Simulation summary

We ran DFT (r2SCAN) on Fe5In2Si [Fmmm, no. 69] (remark: not the ground state; doubtful: it includes the strain energy of another functional's geometry) and found that its formation energy is 0.26 eV per atom. When BaTaP2 [R-3m, no. 166] is calculated with PET-OMat-S (machine-learned potential) (remark: without LO-TO splitting), the highest zone-center phonon is 340 cm⁻¹. We ran DFT-PBEsol on Ni5Si [P-62m, no. 189] (uniaxially strained by +1.5% along [11-20]) and found that its volume is 10.4 Å³ per atom. We ran DFT (LDA) on H4GeNBr3 [R3, no. 146] (remark: doubtful: it relaxed to a cell whose proportions differ from the given one's by over 8%) and found that its volume is 17.2 Å³ per atom. We ran MS-B86bl on mercury(II) fluoride [P42/mnm, no. 136] and found that its calculated band gap is 0.54 eV. We ran PET-MAD-S 1.6 (machine-learned potential) on PbSn2HgS4 [Cmmm, no. 65] (remark: without LO-TO splitting) and found that its highest zone-center phonon is 229 cm⁻¹. We ran DFT-PBEsol on ordered BiInSe1.5Te1.5 [R3m, no. 160] and found that its hole mass (harmonic mean over directions) is 0.563 m_e. When HfVSe3Te [P3m1, no. 156] is calculated with hybrid DFT (HSE06), the calculated band gap is 0.00 eV. When HfNbAg [I4mm] is calculated with DFT-PBEsol, the bulk modulus is 137 GPa. When ordered In0.75Ga0.25As0.75P0.25 [P4/mmm, no. 123] is calculated with BEEF-vdW, the volume is 22.7 Å³ per atom. We ran optB88-vdW on Hf3Pt2CoAl3 [P-62m] and found that its density of states within about 0.2 eV of the Fermi level is 0.545 states/eV per atom. When V5ReFe4 [P4/mmm, no. 123] is calculated with rVV10, the transverse speed of sound in a polycrystal is 3.036 km/s and the elastic Debye temperature is 436.1 K.